First-principles data

We ran r²SCAN on Cs2NaCmF6 in Fm-3m and found that its magnetic moment per Cm site is 6.35 μ_B.

When MgCoNi in Imma, no. 74 is calculated with r²SCAN, the ρλ product along the least favorable axis is 14.0 ×10⁻¹⁶ Ω m² and the charge-current spin polarization P_j is 51 %.

When C10H9ClO3 in P-1, no. 2 is calculated with r2SCAN+SOC, the spin splitting of the valence band is 0.00 meV, the VB spin-splitting coefficient α is 0.00 eV Å, the spin-splitting energy ΔE (CB) is 0.00 meV and the conduction-band spin-splitting coefficient α is 0.00 eV Å.

When Cu2HgBr6 in C2/c, no. 15 is calculated with r2SCAN+U+rVV10, the average Cu Bader charge is 0.78 e, the average Hg Bader charge is 0.71 e and the average Br Bader charge is -0.38 e.

When C4H6CuO6 in P2_1/c, no. 14 is calculated with r2SCAN+rVV10, the H–O nearest-neighbor distance is 1.02 angstrom, the H–C nearest-neighbor distance is 1.09 angstrom, the C–O nearest-neighbor distance is 1.25 angstrom and the Cu–O nearest-neighbor distance is 1.92 angstrom.

We ran r²SCAN on Sr4Hf3O10 in I4/mmm, no. 139 and found that its incompressibility is 153 GPa.

We ran r2SCAN+rVV10 on PbAuF5 in C2/c and found that its effective hole mass along a direction tilted 4° from the normal to the a–b plane is 1.1 m₀, its m_h* along b is 2.9 m₀ and its effective mass of holes at 4° to the a-axis is 15 m₀.

We ran HSE on AcI2Cl in Cmcm, no. 63 and found that its calculated smallest direct gap is 4.08 eV, its calculated band gap in the presence of spin-orbit coupling is 3.84 eV and its calculated SOC-corrected minimum direct gap is 3.86 eV.

When NbNi4Rh in F-43m, no. 216 is calculated with r²SCAN, the atomic volume is 12.0 Å^3/atom.

When silver sulfide (Ag2S) in Cmcm, no. 63 is calculated with r²SCAN, the electron occupation of the 4d subshell per silver atom is 9.8, the occupied Ag 4d band center relative to the valence band maximum is -3.54 eV, the electron occupation of the 3p subshell per sulfur atom is 4.9 and the occupied S 3p band center relative to the valence band maximum is -3.08 eV.

When TaPd5 in C2/m is calculated with r²SCAN, the first-neighbor distance r(Pd–Pd) is 2.74 angstrom and the Ta–Pd nearest-neighbor distance is 2.75 angstrom.

When Sc4N2Te3 in Pnma, no. 62 is calculated with r²SCAN, the average volume of scandium atoms by Bader partitioning is 11.3 Å3, the average volume of nitrogen atoms by Bader partitioning is 17.1 Å3 and the average volume of tellurium atoms by Bader partitioning is 41.6 Å3.